First-principles data

the gas-phase dissociative ionization e⁻ + SH(NEt2) → S(NEt2)⁺ + H + 2 e⁻ / B2GP-PLYP-D3(BJ)//ωB97X-D3(BJ) (remark: not checked against measurements) / 0 K thermochemical threshold energy 10.20 eV
heavily Bi-doped 4H-SiC (P6_3mc) with 2.08% substitution on the Si sublattice (1.0×10²¹ cm⁻³), neutral dopants periodically arranged on quasi-cubic sites (4 C neighbors, symmetry 3m), undoped lattice constants from r2SCAN, SOC omitted / TASK on r²SCAN geometries (remark: not checked against measurements; another form is close in energy, and other methods may prefer it) / total magnetization per dopant atom 0.27 μB / μ(Bi) 0.05 μB / magnetic moment on the neighbours of Bi 0.10 μB
gas-phase ion-pair formation e⁻ + SiH3(CH2SiMe3) → SiH2(CH2SiMe3)⁺ (rearranged) + H⁻ + e⁻ / PBE0-D3(BJ)//ωB97X-D3(BJ) (remark: not checked against measurements) / 0 K thermochemical threshold energy 9.24 eV
amorphous InGaZnO4 cooled from the melt at 270 K/ps, H atom (of a hydroxyl; nearest O at 0.975 and 1.99 Å; its O has Ga at 2.01 Å (which has 4 O), Zn at 2.09 Å (5 O), In at 2.23 Å (5 O)) at an O vacancy holding two H (charge +2; as one H on metal and a hydroxyl; the missing O was bonded to 2 In, 1 Ga and 1 Zn; nearest metals Ga at 1.7 Å, Zn at 2.2 Å, In at 2.3 Å, In at 2.3 Å and In at 3.7 Å) / r2SCAN (remark: such values missed their lab check, which had only other elements; a learned potential made the glass) / C_Q(²H) 0.267 MHz / quadrupole asymmetry parameter η 0.00